Task: estimate the r²SCAN result for PbTi2SnO6 in Amm2.
Answer: E_form -2.5 eV/atom

Task: estimate the GGA-PBEsol result for TlAlPAs in R3m.
Answer: lowest zone-centre optic mode frequency (negative when imaginary) 47.94 cm⁻¹, κl,avg (300 K) 16.00 W m-1 K-1, lattice thermal conductivity κ⊥ (normal to c) at 300 K 17.82 W m-1 K-1, lattice thermal conductivity in the c direction at 300 K 12.35 W m-1 K-1 and mean phonon thermal conductivity κph at 300 K, excluding phonon-isotope scattering 16.05 W m-1 K-1

Task: estimate the GGA-PBEsol result for CoPdNi2N in P4/mmm.
Answer: density of states within about 0.2 eV of the Fermi energy 1.183 states/eV per atom, near-EF spin polarization -60.34 %, modulus of rigidity (Hill average) 90.43 GPa, Hill Young's modulus EH 240.9 GPa, second-order elastic constant C11 387.6 GPa and second-order elastic constant C12 159.7 GPa

Task: estimate the GGA-PBEsol result for Mg3ZnO4 in P4/mmm (remark: without LO-TO splitting).
Answer: highest phonon wavenumber at q = 0 (without LO–TO splitting) 601 cm⁻¹

Q: What does WC give for Ba3MgO in Pm-3m?
A: The density of states within about 0.2 eV of the Fermi energy is 1.015 states/eV per atom.

Task: estimate the GGA-PBEsol result for YHf2NbO8 in I-4.
Answer: total (electronic + ionic) dielectric constant 34

Task: estimate the DD-RSH-CAM result for Mg2HgZnTe4 in P-4m2.
Answer: computed smallest direct gap 2.132 eV

Task: estimate the DSH result for Bi2Si2O7 in C2/m (at a pressure of 12 GPa).
Answer: computed band gap Eg 5.0 eV

Q: What does HSE give for zinc aluminate spinel (-0.75% uniaxial strain parallel to [110])?
A: The computed smallest direct gap is 5.978 eV, the E_strain is 0.496 meV/atom and the uniaxial normal stress (compression negative) is -2.258 GPa.

Q: What does r²SCAN give for ScBiS2 in C2/c?
A: The lowest zone-centre optic mode frequency (negative when imaginary) is 11.38 cm⁻¹.

Task: estimate the LDA result for MgYPt2 in Fm-3m.
Answer: incompressibility 131 GPa

Q: What does r²SCAN give for ordered Ba0.5Ca0.5Mg in P4/mmm?
A: The lowest zone-centre optic mode frequency (negative when imaginary) is 13.36 cm⁻¹.